Simulation summary

Compound & Space group & System & Method & Remark & Magnetic moment per atom [μB per atom] & observed \\
\hline
SnMn2 & P4/nmm, no. 129 & - & PBEsol & doubtful & 0.52 & SnMn2 (P63/mmc): saturation moment per atom = 0.9 μB \\
Ni4Mn3Co & P4/mmm, no. 123 & - & BLYP & not the ground state & 0.96 & - \\
ZnRuBa2O6 & Fm-3m, no. 225 & uniaxial [111] strain of -1% & PBEsol+SOC & not the ground state & 0.20 & - \\
FeInF6 & P-1, no. 2 & - & PBEsol+SOC & - & 0.00 & - \\
AlMnIr2 & P4/mmm, no. 123 & - & WC & - & 1.05 & - \\
Pb2RuMgO6 & C2/m, no. 12 & - & PBEsol & - & 0.13 & - \\
L12 AlNi3 & - & ε_biax = +1.2% in the (110) plane & HISS & - & 0.30 & unstrained AlNi3 (Pm-3m): saturation moment per atom = 0.0563 μB (magnetization measurement) \\
NiFeP & P4/nmm, no. 129 & - & HSE06 & doubtful & 0.47 & - \\
Ni2AgRu3 & P3m1, no. 156 & - & AM05 & - & 0.10 & - \\
RhFr2F5 & P4/mmm, no. 123 & ε_biax = -3% in the (001) plane & r2SCAN+D3(BJ) & - & 0.00 & - \\
VMoSe4 & P-6m2, no. 187 & lattice fixed to that of MoVS4 & SCAN & - & 0.16 & - \\
PbMn3 & Fm-3m, no. 225 & - & r2SCAN & not the ground state & 2.92 & - \\
Au2Ti & I4/mmm, no. 139 & ε_biax = +1.2% in the (100) plane & PBEsol & - & 0.11 & - \\
GaMn3N & Pm-3m, no. 221 & - & AM05 & - & 1.71 & - \\
Co2ZrCa & P4/mmm, no. 123 & - & HSE06 & - & 0.51 & - \\
Fe2W & Fd-3m, no. 227 & - & PBEsol & - & 0.63 & - \\
FeNa2O2 & P-3m1, no. 164 & - & LDA & not the ground state & 0.91 & - \\
CrGeSTe & R-3m, no. 166 & - & optB86b-vdW & - & 1.00 & - \\
SnNiF6 & R-3, no. 148 & at 5 gigapascals & MS-PBEl & - & 0.25 & - \\
HfIrCo4 & F-43m & - & LDA & - & 0.99 & - \\
WVS3Se & P3m1, no. 156 & lattice fixed to that of TaWS3Se & v2-sregTM & - & 0.15 & - \\
VMg3O4 & Cmmm, no. 65 & - & MS2 & not the ground state & 0.38 & - \\
VNa3H6 & R-3, no. 148 & lattice fixed to that of Na3CrH6 & revTPSS & - & 0.20 & - \\
Ag4PdRh & Pmmm, no. 47 & - & PBEsol & - & 0.09 & - \\
Co8Pd & I4/mmm, no. 139 & ε_biax = +3% in the (001) plane, all other strains zero & HSEsol & doubtful: the cells may be in different spin or electronic states, so their differences needn't come from the stated change & 1.81 & - \\
Co2Si & Fm-3m, no. 225 & - & r2SCAN & doubtful & 0.26 & - \\
hcp Ni & P63/mmc, no. 194 & - & HSE06 & doubtful: the run may have ended in a false, metastable or unconverged electronic or spin state & 0.91 & Ni (Fm-3m): saturation moment per atom = 0.606 μB (at absolute zero) \\
AgMn2GaSe4 & I-42m & on the lattice of AgCd2GaSe4 & AM05 & - & 1.25 & - \\
NiGaO3 & P63/mmc & +0.5% biaxial strain in the (11-20) plane & HSEsol & - & 0.20 & - \\
rhombohedral FeBiO3 & R3c, no. 161 & ε_biax = +2% in the (10-10) plane & LDA & - & 0.00 & FeBiO3 (perovskite): saturation moment per atom = 0.01 μB (in a saturating field, 5 K, weak ferromagnetism of canted antiferromagnet, epitaxial film, SQUID magnetometry) \\
Mg4MnSe2Te3 & Imm2 & - & PBEsol+U & not the ground state & 0.50 & - \\
NiFe2Re & P4/mmm, no. 123 & at 2.5 gigapascals & mBEEF & - & 0.63 & - \\